DFT results

According to revPBE+D3, the (11-20) surface of Cd3SeTe2 [P3m1] (6.9 Å film) has an electron affinity of 3.75 eV.
At the PET-MAD-S 1.6 (machine-learned potential) level, Pb₆SnS₇ [R3̄m, No. 166] shows an energy of formation of -0.67 eV per atom.
According to GGA-PBEsol, the point defect V_Ni⁰ in FeNiP [P6̄2m, No. 189] (cell size N_atoms = 27) has a density of states within about 0.4 eV of the Fermi level of 0.652 states/eV per atom, a spin polarisation near the Fermi level of -47.89 %, a net spin moment of the cell of 10.71 μB and a largest spin moment on one atom of 1.429 μB.
At the r²SCAN level, a neutral C vacancy (site 3 of 6) in Ti2Ta2NbVC6 [Amm2] (24-atom cell) shows a mean outward shift of the defect site's first shell of neighbours of 0.074 Å and a largest shift of a host atom of 0.091 Å.